Simulation summary

| Compound | Symmetry | Case | Functional | Remark | Result |
|---|---|---|---|---|---|
| θ-Al2O3 | C2/m | Hf on Al's site, on the Al site with 6 O neighbours at a mean 1.93 Å, net spin 1 μB at charge 0 and 0 μB at charge -1 | HISS + one-dimensional multiphonon theory with HSE06 coupling | such values missed their lab check badly, and real capture can be far faster | direct nonradiative multiphonon electron capture cross section at T = 300 K, initial charge state 0 9.7e-15 cm² |
| Si | - | (Au_{Si}–S_{Si}) defect complex, spin state with total moment 2 μB for defect charge +1 and 1 μB for defect charge 0 | DD-r2SCAN + one-dimensional multiphonon theory with HSE06 coupling | the spin is unsure; from an extrapolated curve; other routes probably dominate; such values missed their lab check badly, and real capture can be far faster | direct MPE hole capture cross section at 300 K (initial charge 0) 2.8e-17 cm² |
| monoclinic HfO₂ | - | (Al_{Hf}–V_{O}) defect complex, oxygen site having 4 hafnium neighbours, mean distance 2.20 Å, excess of spin-up over spin-down worth 0 μB at charge -1 and 1 μB at charge -2 | HSE06 + one-dimensional multiphonon theory | the pair isn't bound at some charges; such values missed their lab check badly, and real capture can be far faster | direct nonradiative multiphonon electron capture cross section at T = 300 K, initial charge state -1 6.4e-19 cm²; direct nonradiative multiphonon electron capture cross section at T = 150 K, initial charge state -1 1.3e-20 cm²; direct nonradiative multiphonon electron capture cross section at T = 450 K, initial charge state -1 3.9e-18 cm²; nonradiative electron capture coefficient at 300 K, direct multiphonon emission, for a center initially in charge state -1 6e-12 cm³/s; thermal activation energy of σn near 300 K, electron capture at q = -1 0.13 eV |
| 3C-SiC | F4̄3m | point defect Be_{Si}, spin state with total moment 1 μB for defect charge -1 and 0 μB for defect charge -2 | HSE06 + one-dimensional multiphonon theory | such values missed their lab check badly, and real capture can be far faster | direct nonradiative multiphonon electron capture cross section at T = 300 K, initial charge state -1 1.3e-18 cm²; direct nonradiative multiphonon electron capture cross section at T = 150 K, initial charge state -1 3.8e-19 cm²; direct nonradiative multiphonon electron capture cross section at T = 450 K, initial charge state -1 2.1e-18 cm²; nonradiative electron capture coefficient at 300 K, direct multiphonon emission, for a center initially in charge state -1 2.6e-11 cm³/s; thermal activation energy of σn near 300 K, electron capture at q = -1 0.04 eV |
| ordered Hf₀.₅Zr₀.₅O₂ | Pc | (La_{Zr}–V_{O}) defect complex, O site, 1 Hf + 2 Zr neighbours at a mean 2.11 Å, net moment 0 μB at charge +1 and 1 μB at charge 0 | DD-r2SCAN + one-dimensional multiphonon theory with HSE06 coupling | such values missed their lab check badly, and real capture can be far faster | direct nonradiative multiphonon electron capture cross section at T = 300 K, initial charge state +1 7.9e-16 cm² |
| GaN | - | (Mg_{Ga}–V_{N}) defect complex, spin state with total moment 1 μB for defect charge +1 and 0 μB for defect charge 0 | DD-r2SCAN + one-dimensional multiphonon theory with HSE06 coupling | one charge is never the lowest (negative U); other routes probably dominate; such values missed their lab check badly, and real capture can be far faster | direct nonradiative multiphonon electron capture cross section at T = 300 K, initial charge state +1 1.2e-20 cm² |